Formula	Symmetry	Case	Theory	Remark	Result
Sb2Se3	-	2D slab	PBE0@PBE	-	ionization potential 6.00 eV
InScSTe2	-	2D slab	DFT (PBE)	doubtful	ionization potential 4.88 eV
FeCo2Ni	P4/mmm	-	DFT-LDA	-	volume 10.3 Å³ per atom
HfZrCN	P3m1, trigonal	periodic 2/2 multilayer	r2SCAN meta-GGA	-	density of states within about 0.4 eV of the Fermi level 0.231 states/eV per atom
Hf3Zr3C2N2	R32	1 + 1 superlattice	LAK	doubtful: it includes the strain energy of another functional's geometry	formation energy -1.08 eV per atom
NbSe2	-	2D slab, bilayer, one layer rotated by 180°, Se directly above Se	PBE+D3(BJ)	-	density of states within about 0.2 eV of the Fermi level 0.888 states/eV per atom; binding energy of the two layers 0.400 J/m²
Mn2Cd2AsPI2	P3m1, trigonal	periodic 2/2 multilayer	DFT (PBEsol)	doubtful: differences from other cells or methods may come from unequal k-meshes, smearings or other settings	density of states within about 0.4 eV of the Fermi level 0.431 states/eV per atom; spin polarisation near the Fermi level -13.78 %; largest spin moment on one atom 4.096 μB
Ga2TeSe	-	2D slab, bilayer, 180° twist, Te above a hollow site	LDA+SOC	doubtful	electron affinity 4.81 eV